| Compound | Symmetry | Functional | Average volume per atom [A^3/atom] |
|---|---|---|---|
| sodium iron oxide NaFe$_{11}$O$_{16}$ | No. 5 | r2SCAN+U | 11.0 |
| CeCoGa | P-62m | GGA-PBE | 17.9 |